First-principles data

Crystal	Case	Theory	Remark	Result
reduced-density amorphous InGaZnO$_{4}$ (ρ = 4.75 g cm⁻³)	O atom (bonded to 2 In and 1 Zn; 3.11 Å from the defect) at an O vacancy (charge 0; the missing O was bonded to 2 In and 1 Ga; nearest metals In at 1.7 Å, Ga at 1.7 Å, In at 1.8 Å, Zn at 3.4 Å and In at 3.8 Å)	HSE06 on r²SCAN geometries	such values missed their lab check; a learned potential made the glass; the sign means little, as η is near 1	nuclear quadrupole coupling constant C_Q of ¹⁷O 4.55 MHz
amorphous In-Ga-Zn oxide (In:Ga:Zn = 4:2:3)	O atom (bonded to 1 Ga and 3 Zn at 1.96 to 2.10 Å), defect-free, quenched sample 5	DFT-r2SCAN	such values missed their lab check; a learned potential made the glass	nuclear quadrupole coupling constant C_Q of ¹⁷O 2.96 MHz; asymmetry parameter of the nuclear quadrupole interaction 0.17